DFT results

## m-hafnium dioxide, Lu_Hf–Al_Hf complex, charge -1, spin 1/2, about C1 symmetry, nucleus: Lu with 7 O at 2.13 to 2.57 Å, part of the defect, 2.57 Å from the atom with the most spin
PBEsol on HSE06 geometries results
remark: this charge is never the stable one; the isotropic part lacks core polarization
isotropic ¹⁷⁵Lu hyperfine coupling a: 38.4 MHz
anisotropic ¹⁷⁵Lu hyperfine constant b (A∥ = a + 2b): 10.8 MHz